Simulation summary

Formula  System  Theory  Remark  Harmonic wavenumber of the guest with the glass held still (7th highest mode) [cm-1]  Harmonic wavenumber of the guest with the glass held still (8th highest mode) [cm-1]  Harmonic wavenumber of the guest with the glass held still (9th highest mode) [cm-1]  Harmonic wavenumber of the guest with the glass held still (10th highest mode) [cm-1]  Harmonic wavenumber of the guest with the glass held still (11th highest mode) [cm-1]  Harmonic wavenumber of the guest with the glass held still (12th highest mode) [cm-1]
SiO2 in a low-density amorphous state  one NH3 molecule, site of lowest insertion energy in one supercell, nearest atom of the unperturbed glass 2.16 Å from its center, tightest contact N–Si 1.90 Å, thermal motion neglected  r2SCAN+rVV10  the glass is a bond-switching model  830  750  480  300  180  120